Calculated properties

According to rev-vdW-DF2, MgAl<sub>2</sub>S<sub>4</sub> [R-3m] (remark: without LO-TO splitting) has a maximum zone-center phonon frequency (no LO-TO splitting) of 576 cm^-1.

At the HSE06 hybrid DFT level, HfFeIrIn [F-43m] (remark: without LO-TO splitting) shows a maximum zone-center phonon frequency (no LO-TO splitting) of 231 cm^-1.